First-principles data

ligand-exchange pathway from Nb(CH3O)5 + Al(CH3)3 to Nb(CH3O)4(CH3) + Al(CH3O)(CH3)2 in the gas phase
functional: ωB97M-V//ωB97X-D3(BJ)
remark: not checked against measurements
molar reaction enthalpy Δ_rH at T = 298 K: -7.7 kJ mol⁻¹
molar Gibbs energy change on reaction at 100 °C and a pressure of 1 bar: -14.2 kJ mol⁻¹
molar Gibbs energy change on reaction at 200 °C and a pressure of 1 bar: -15.9 kJ mol⁻¹
molar Gibbs energy change on reaction at 300 °C and a pressure of 1 bar: -17.7 kJ mol⁻¹
molar Gibbs energy change on reaction at 400 °C and a pressure of 1 bar: -19.4 kJ mol⁻¹

gas-phase EI fragmentation pathway POF2 + e⁻ → POF + F⁺ + 2e⁻
functional: ωB97M-V//ωB97X-D3(BJ)
remark: not checked against measurements
thermodynamic threshold (T = 0 K): 20.52 eV

entrance-channel complex for gas-phase formation of MoO(SiCl2F)F3 from MoOF4 and SiCl2 by insertion, S = 0
functional: PBE0-D3(BJ)//ωB97X-D3(BJ)
remark: not checked against measurements
enthalpy minus the summed enthalpies of the isolated reactants, all at 298 K: -32.6 kJ mol⁻¹

Cu(111) with adsorbed SnI4 and no other surface species or termination layer, coverage 1.14 per nm², reacted: split into SnI2 (on Cu) and 2 × I (on Cu), 2 I-Sn bonds opened
functional: r2SCAN+rVV10
remark: this method missed its lab check
adsorption energy of the reacted state relative to the gas-phase molecule (negative if exothermic): -5.41 eV

Si nitride Si-N bond cleavage by F⁻ (Si(OH)3-NH2 cluster, water as solvent), plus 2 explicit H2O, etchant conc. 1 M, proceeding associatively on a path other than the lowest found
functional: LC-ωPBE-D3(BJ)/SMD//B3LYP-D4
remark: this method missed its lab check; ωB97M-V's Si-N barriers are far below those from measured etch rates
maximum Gibbs energy rise from the reactants or any minimum to a later transition state at 25 °C: 41.6 kJ mol⁻¹

gas-phase dissociative ionization e⁻ + YMe3 → YMe2 + CH3⁺ + 2 e⁻
functional: B2GP-PLYP-D3(BJ)//ωB97X-D3(BJ)
remark: not checked against measurements
thermodynamic threshold (T = 0 K): 12.48 eV

bare monoclinic HfO2(-111), N atom (in C3H8N; bonded to 2 C, and to Hf of the surface) of the adsorbed product of the step Hf(NEtMe)4 → Hf(NEtMe)3* + NEtMe*, coverage 0.76 per nm²
functional: r2SCAN ΔSCF on r2SCAN+rVV10 geometries
remark: its lab check passed, but had no case like this; the product may have lower forms
BE(N 1s) relative to E_vac of the surface prior to adsorption (single-line experimental calibration): 401.95 eV

cubic GaAs (F-43m), tensile axis ∥ [111], all other σ_ij = 0
functional: GGA-PBEsol
true tensile stress at 1% strain: 1.30 GPa
true tensile stress at 2.5% strain: 3.15 GPa
true tensile stress at 5% strain: 6.03 GPa
true tensile stress at 7.5% strain: 8.54 GPa
true tensile stress at 10% strain: 10.6 GPa
true tensile stress at 12.5% strain: 12.0 GPa

gas-phase reaction PtO2 → Pt + O2
functional: optB88-vdW//PBE0-D3(BJ)
remark: the same calculation in ωB97M-V missed its lab check on main-group barriers
activation enthalpy at 298 K (one step): 391.3 kJ mol⁻¹

loss of one Cl atom from adsorbed Al(C2H5)2Cl to the surface, forming Al(C2H5)2* and Cl*, on Al-terminated Al3Ta(110)
functional: harmonic transition-state theory on optB88-vdW//rev-vdW-DF2
remark: the same calculation in rev-vdW-DF2 missed its lab check on barriers
log10 of the rate constant of the forward reaction in s⁻¹ at 200 °C: 7.6
log10 of the rate constant of the forward reaction in s⁻¹ at 300 °C: 8.5
log10 of the rate constant of the forward reaction in s⁻¹ at 400 °C: 9.2
log10 of the reverse reaction rate per site in s⁻¹ at unit coverages and 300 °C: 11.4
log₁₀ of the surface reaction probability per collision from the gas phase at 300 °C: 0.0

gas-phase reaction Ir(allyl)(CO)2 → Ir(CO)2 + allyl
functional: r2SCAN-D4//PBE0-D3(BJ)
remark: not checked against measurements; spin-orbit coupling is treated only roughly
bond-breaking enthalpy at 298 K: 327.1 kJ mol⁻¹

non-crystalline In–Ga–Zn oxide with [In]:[Ga]:[Zn] = 5:1:6, Zn atom (bonded to 4 O; 3.16 Å from the defect) at an O vacancy holding two H (charge 0; as two H on metals; the missing O was bonded to 3 In; nearest metals In at 2.0 Å, In at 2.4 Å, In at 2.5 Å, In at 2.6 Å and In at 3.1 Å)
functional: r²SCAN
remark: such values missed their lab check; a learned potential made the glass; includes a lasting rearrangement of the glass
nuclear quadrupole coupling constant C_Q of ⁶⁷Zn: -11.0 MHz
EFG asymmetry parameter η: 0.49